crystal, symmetry, case, theory, remark, result
orthorhombic Ni3PdGeSi, Pmma, -, r²SCAN, -, volume 12.2 Å³/atom
trigonal SnHf2O6, P-3m1, pressurized to 10 GPa, GGA-PBEsol, -, volume 10.3 Å³/atom
molybdenum(IV) telluride, -, "2D sheet, ΔL/L0 = +4.5% along the in-plane direction orthogonal to a shortest lattice vector, other dimensions clamped", r²SCAN, -, CBM depth below vacuum 4.22 eV
PbBi2TiO6, R3, -1% biaxial strain in the (0001) plane, GGA-PBEsol, without LO-TO splitting, highest optical phonon frequency at Γ 612 1/cm